DFT results

compound, system, theory, remark, stable charge state q at EF = EV (GaN) [e], stable charge state at the CBM of GaN [e]
missing O atom near the interface of an Al₂O₃ film on GaN(0001), "0.8 Å into the amorphous Al2O3 from interface 1, the Ga face, (0001), of GaN against Al2O3, at a site bonded to 2 Al + 1 Ga", DFT-HSE06, one site in one model; shallow levels aren't counted; a lower structure may be missing, 2, 0.00
N vacancy in the near-interface region of Si₃N₄ on polar-face GaN, "1.2 Å into the amorphous Si3N4 from interface 1, the Ga face, (0001), of GaN against Si3N4, at a site bonded to 1 Ga + 2 Si", TASK, one site in one model; shallow levels aren't counted, 3, -1
interstitial H near the interface of pseudomorphic Al0.25Ga0.75N on GaN(0001), "0.1 Å into the Al0.25Ga0.75N from interface 2, the N face, (000-1), of GaN against Al0.25Ga0.75N, bonded to 1 Ga + 1 N at charge +1, bonded to 1 Al + 2 Ga at charge -1", TASK, one site in one model; shallow levels aren't counted, 1, -1
Ga dangling bond (backed by three N) with Si in place of the Ga near the interface of SiO2 on the polar faces of GaN, "0.6 Å into the GaN from interface 1, the Ga face, (0001), of GaN against SiO2", DFT-HSE06, one site in one model; shallow levels aren't counted, 2, 0.00